Calculated properties

We ran r2SCAN+rVV10 on the (10-10) surface of BeGaAsTe [P3m1] (remark: may be polar) and found that its surface energy γ is 0.79 J/m^2.
When an AuCaSi<sub>3</sub>(213) slab [I4mm] is calculated with r2SCAN meta-GGA, the surface energy γ is 0.84 J/m^2.
When a Pt<sub>3</sub>Ti<sub>5</sub>(10-11) slab [P6<sub>3</sub>/mcm] is calculated with DFT (PBEsol), the surface energy γ is 2.25 J/m^2.
When an IrMgBa<sub>2</sub>O<sub>6</sub>(111) slab [Fm-3m] is calculated with r2SCAN meta-GGA, the surface energy γ is 1.20 J/m^2.
We ran r2SCAN+rVV10 on a Bi<sub>2</sub>AgLiO<sub>4</sub>(010) slab [Iba2] and found that its surface energy γ is 0.87 J/m^2.
When a VAuO<sub>3</sub>(011) slab [Imma] is calculated with r2SCAN meta-GGA (remark: perhaps lowered by a distortion), the surface energy γ is 0.26 J/m^2.
We ran r2SCAN meta-GGA on a Mg<sub>2</sub>Sb<sub>2</sub>Te<sub>5</sub>(0001) slab [P-3m1] and found that its surface energy γ is 0.04 J/m^2.
When an Al<sub>2</sub>PtLi(111) slab [Fm-3m] is calculated with DFT (PBEsol), the surface energy γ is 1.33 J/m^2.
When the (110) surface of CoNiBe2 [Fm-3m] (no spin) is calculated with r2SCAN meta-GGA, the surface energy γ is 3.00 J/m^2.
When a Ga<sub>2</sub>Li(0001) slab [P6<sub>3</sub>/mmc] is calculated with r2SCAN meta-GGA, the surface energy γ is 0.52 J/m^2.
When a GeO<sub>2</sub>(101) slab [I4<sub>1</sub>/amd] is calculated with DFT (PBEsol), the surface energy γ is 0.84 J/m^2.
When a TeSe<sub>2</sub>(310) slab [C2] is calculated with r2SCAN+rVV10, the surface energy γ is 0.26 J/m^2.
When a SnIn<sub>2</sub>CdP<sub>4</sub>(121) slab [I-4] is calculated with r2SCAN+rVV10, the surface energy γ is 0.87 J/m^2.
When an Al<sub>4</sub>Pt<sub>3</sub>Si<sub>4</sub>(041) slab [Ibam] is calculated with r2SCAN meta-GGA, the surface energy γ is 1.02 J/m^2.
We ran DFT (PBEsol) on a Co<sub>4</sub>ZrLu(331) slab [F-43m] (treated as non-magnetic) and found that its surface energy γ is 2.48 J/m^2.
We ran r2SCAN meta-GGA on a CdCu<sub>2</sub>BS<sub>3</sub>Br(110) slab [Pmn2<sub>1</sub>] and found that its surface energy γ is 0.30 J/m^2.
When a D03 NiFe<sub>3</sub>(331) slab is calculated with r2SCAN meta-GGA, the surface energy γ is 2.50 J/m^2.
When an ordered Ga<sub>0.5</sub>Al<sub>0.5</sub>F<sub>3</sub>(10-14) slab [R-3] is calculated with r2SCAN meta-GGA, the surface energy γ is 1.04 J/m^2.
We ran r2SCAN meta-GGA on a Ni<sub>2</sub>BaP<sub>8</sub>(311) slab [Fm-3m] (treated as non-magnetic) (remark: perhaps lowered by a distortion) and found that its surface energy γ is 0.30 J/m^2.
When a Cu<sub>4</sub>Pd<sub>4</sub>Ba<sub>5</sub>(0001) slab [R-3m] is calculated with r2SCAN+rVV10, the surface energy γ is 0.28 J/m^2.
When the (0001) surface of Ti4SiC3 [P63/mmc] is calculated with r2SCAN meta-GGA, the surface energy γ is 2.75 J/m^2.
We ran r2SCAN+U on a Nb<sub>2</sub>NiO<sub>6</sub>(111) slab [P4<sub>2</sub>/mnm] and found that its surface energy γ is 1.17 J/m^2.
We ran r2SCAN+rVV10 on a Ti<sub>4</sub>Ge<sub>2</sub>N<sub>7</sub>(0001) slab [R-3m] and found that its surface energy γ is 0.24 J/m^2.
When a BeNi<sub>2</sub>Si<sub>2</sub>(0001) slab [P-3m1] (treated as non-magnetic) is calculated with r2SCAN meta-GGA, the surface energy γ is 1.86 J/m^2.
When a Ca<sub>5</sub>SrO<sub>6</sub>(10-1) slab [C2/m] is calculated with r2SCAN meta-GGA, the surface energy γ is 0.74 J/m^2.
We ran r2SCAN+rVV10 on a chalcopyrite GaCuTe<sub>2</sub>(101) slab and found that its surface energy γ is 0.57 J/m^2.
When a perovskite MnCaO<sub>3</sub>(001) slab [Pnma] is calculated with r2SCAN+U, the surface energy γ is 1.40 J/m^2.
We ran r2SCAN meta-GGA on a Be<sub>3</sub>Si<sub>2</sub>O<sub>7</sub>(10-10) slab [R32] and found that its surface energy γ is 0.82 J/m^2.
When a NbTaZr<sub>2</sub>Pb<sub>2</sub>Tl<sub>2</sub>O<sub>12</sub>(001) slab [Pm] is calculated with r2SCAN meta-GGA, the surface energy γ is 0.94 J/m^2.
When a Mo<sub>3</sub>Si<sub>4</sub>(103) slab [I4/mmm] is calculated with r2SCAN meta-GGA, the surface energy γ is 2.50 J/m^2.
When a Lu<sub>2</sub>Pb<sub>3</sub>O<sub>6</sub>(10-10) slab [R-3c] is calculated with r2SCAN meta-GGA, the surface energy γ is 0.44 J/m^2.
When a Sn<sub>2</sub>PbRh<sub>3</sub>(20-21) slab [P-62m] is calculated with r2SCAN meta-GGA, the surface energy γ is 1.28 J/m^2.